Simulation summary

When an O atom (bonded to 2 Ga and 1 Zn; 3.60 Å from the defect) at an O vacancy (charge 0; the missing O was bonded to 1 Ga and 2 Zn; nearest metals Zn at 1.7 Å, Ga at 1.9 Å, Zn at 2.5 Å, Zn at 3.3 Å and Ga at 3.8 Å) in amorphous InGaZnO4 of low density (5.53 g/cm³) is calculated with HSE06 on r²SCAN geometries (remark: such values missed their lab check; a learned potential made the glass; it may ionize in a larger cell), the quadrupole coupling C_Q of ¹⁷O is 5.14 MHz.